DFT results

[DFT (PBEsol)] 3C-SiC (space group F-43m), Sr on Si's site, charge +2, 2 unpaired electrons (remark: its small supercell probably lowers the symmetry; from a small supercell, whose images affect the defect strongly): smallest eigenvalue of the on-site force-constant matrix of Sr = 9.6 eV/Å², middle eigenvalue of the on-site force-constant matrix of Sr = 10.1 eV/Å², on-site IFC of Sr (stiffest axis) = 13.3 eV/Å²